First-principles data

DFT-LDA gives a W atom occupying a Nb lattice site (WNb) in NbCsCl6 (R-3m) (1 of 4 replaced) a total magnetization of the cell of 0.998 μB and a highest spin moment of any atom of 0.623 μB.

HSE06 hybrid DFT gives a Bi atom occupying a Se lattice site (BiSe) (site 4 of 4) in MnTa3Se8 (Imm2) (1 of 16 replaced) (remark: not the ground state) a total magnetization of the cell of 6.819 μB and a highest spin moment of any atom of 3.885 μB.

DFT (PBEsol) gives a neutral Bi vacancy (VBi) (site 1 of 2) in Bi2Ca2RbCs (P4mm) (supercell size: 24 atoms) a total magnetization of the cell of 1 μB and a highest spin moment of any atom of 0.037 μB.

MS1 predicts that a Ge atom occupying a Mo lattice site (GeMo) in rhombohedral MoS2 (1 of 16 replaced) (remark: doubtful: the moment doesn't fit the electron count, so bands are partly filled on this k-mesh) has a total magnetization of the cell of 1.895 μB and a highest spin moment of any atom of 0.232 μB.

MS0 predicts that Bi substituting for Ti (site 3 of 3) in Ti3SiO8 (Pm) (1 in 6) has a total magnetization of the cell of 0.999 μB and a highest spin moment of any atom of 0.182 μB.

r2SCAN meta-GGA predicts that a Te atom occupying a Bi lattice site (TeBi) (site 1 of 2) in BiCaO3 (R3) (1 of 6 replaced) has a total magnetization of the cell of 1 μB and a highest spin moment of any atom of 0.186 μB.

PBEsol+SOC gives Nb substituting for Hf in MnHfF6 (Fm-3m) (1 in 4) (remark: doubtful) a total magnetization of the cell of 19 μB, a highest spin moment of any atom of 4.578 μB and a largest magnitude of the atomic orbital moment μ_L of 0.409 μB.

r2SCAN meta-GGA predicts that a Sr atom occupying a Lu lattice site (Sr_{Lu}) in zircon VLuO4 (1 of 6 replaced) has a total magnetization of the cell of 1 μB and a highest spin moment of any atom of 0.084 μB.

r2SCAN meta-GGA gives a F atom occupying an O lattice site (FO) (4-fold site) in Ti2LaKO6 (C2/m) (1 of 18 replaced) a total magnetization of the cell of 1 μB and a highest spin moment of any atom of 0.441 μB.

MS1 predicts that a neutral Sb vacancy (VSb) in HSbS2 (P-1) (supercell size: 32 atoms) has a total magnetization of the cell of 0.999 μB and a highest spin moment of any atom of 0.137 μB.

r2SCAN meta-GGA predicts that a Cu atom occupying a Cr lattice site (CuCr) in InPt6Cr (P4/mmm) (1 of 4 replaced) (remark: doubtful) has a total magnetization of the cell of 8.246 μB.

DFT (PBEsol) predicts that W substituting for Ge in orthorhombic ZnGeN2 (Pna21) (1 in 8) has a total magnetization of the cell of 1.926 μB and a highest spin moment of any atom of 0.780 μB.